Calculated properties

Within r2SCAN+rVV10, the reaction B-C + CH3OH → B-OCH3 + H-C of one molecule with one B-C bond in Si28B24N54C8H10 model of amorphous SiBCN with 8 at.% hydrogen (at one 1.42 Å bond picked for a low product, with the attacked B bonded to 1 N and 1 C, and the leaving C to 1 B and 2 Si at angles of 117° and 125° to the bond, before the molecule comes) (remark: the glass is a bond-switching model) is found to have a Bader charge on B at the site of attack of 2.06 e and a Bader effective charge of the departing C atom of -2.62 e.
Within r2SCAN+rVV10, the reaction B-N + H2S → B-SH + H-N of one molecule with one B-N bond in amorphous sp² network of BN (precursor complex for attack at the B of one BN3 unit, on a typical 1.42 Å bond whose leaving N is shared by 3 B at 102° and 115° to it) (remark: the glass is a bond-switching model) is found to have a Bader charge on B at the site of attack of 2.28 e, a Bader effective charge of the departing N atom of -2.28 e, a partial charge (Bader) on the molecule's S of 0.02 e and an AIM charge on the hydrogen atom being transferred of 0.01 e.